Computed values

## NaCaGa3P4 [No. 25]
DFT-r2SCAN results
mean atomic volume: 20.6 Å3/atom

## AgScTe2 [P-421m]
AMSET without the carriers' screening of phonons (r2SCAN's bands fitted to HSE06's, with spin-orbit coupling) results
polar optical phonon (POP) fraction of intrinsic electron scattering at 900 K: 97 %
AMSET peak σS² along the most favourable axis divided by σS² along the least favourable axis at equal n-type doping and 900 K: 2.0
AMSET power factor at 900 K and optimal electron doping along the most favourable axis: 38.9 μW/(cm K²)
electron conductivity σn at 900 K (10¹⁹ electrons/cm³, AMSET): 10 S/cm
electron mobility at n = 10¹⁹ cm⁻³ and 900 K (AMSET): 6 cm2/V·s

## ilmenite-type ZnSiO3
DFT-r2SCAN results
G-modulus: 77 GPa
E: 206 GPa

## NaBa4Y2B8O18IBr2 [P42nm]
DFT-r2SCAN results
crystallographic density Dx: 4.23 g/cc
E_compound − E_competing phases: 58 meV atom⁻¹
cohesive energy: 6.26 eV/atom

## Ti4SiC3 [No. 194]
isotropic Eliashberg theory in r2SCAN results
Tc (iso. Eliashberg, r2SCAN): 1.8 K

## PtZr2Se6 [P-31m]
r2SCAN+rVV10, without spin-orbit coupling, at 300 K results
DOS effective mass of electrons mde: 6.52 m_e
valence-band DOS effective mass: 1.55 m_e

## LaBe2B3O8 [No. 9]
HSE06 with spin-orbit coupling results
theoretical Eg: 7.24 eV

## LaNb2O6 [Pmma]
DFT-r2SCAN results
width of the transparency window above the lowest plasmon: 2.45 eV
hyperbolic window width ΔE: 0.60 eV
CIELAB chroma: 12
CIELAB lightness: 32
redness (a*): -3
colour coordinate b*: -12

## Mg3Zn3Mn2Mo7ON14 [No. 156]
DFT-r2SCAN results
theoretical Eg: 0.57 eV

## CsBeB3O6 [No. 33]
DFT-r2SCAN results
static relative permittivity: 4.7

## Bi3Po2Te2 [No. 166]
r2SCAN+rVV10 results
enthalpy of formation: -0.13 eV/atom

## CsBiO3 [No. 194]
r2SCAN+rVV10 results
magnetic moment: 0.00 μB/atom

## KNaTaWO6 [No. 160]
DFT-r2SCAN results
minimum over directions of the r2SCAN phonon-limited resistivity ρ at 300 K: 18.06 μΩ-cm
resistivity anisotropy ρ_max/ρ_min (r2SCAN): 2.70
phonon-limited resistivity at 77 K from the Ziman formula (r2SCAN): 1.51 μΩ-cm
temperature coefficient of the phonon-limited resistivity at 300 K in r2SCAN: 0.490 % per K
Drude relaxation time at 300 K (r2SCAN): 19.6 fs
intraband plasma energy at the r2SCAN level: 3.31 eV

## TlTbF4 [P3m1]
at 0 K, r2SCAN results
largest clamped electro-optic coefficient: 4.26 pm/V
maximum clamped EO figure of merit n³r/εr (εr in the field direction): 1.52 pm/V
n³r^S in the optimum orientation: 20.2 pm/V

## Co4Cr2O9 [No. 150]
DFT-r2SCAN results
magnetic moment: 0.00 μB/atom

## MgTe [No. 216]
r2SCAN+rVV10 results
magnetic moment: 0.00 μB/atom